W4Se5Te3 [P3m1], -2.25% uniaxial strain along [1-100] / PBE+D3(BJ) / calculated VBM–CBM gap 0.28 eV
CrMoN2 [Pmm2], +2% biaxial strain in the (001) plane, other dimensions held / GGA-PBEsol / calculated VBM–CBM gap 0.00 eV
TaNbVN3 [P3m1], at 8 GPa / GGA-PBEsol / calculated VBM–CBM gap 0.00 eV
PtNi5 [Pmmm], -3% uniaxial strain along [001] / LDA / calculated VBM–CBM gap 0.00 eV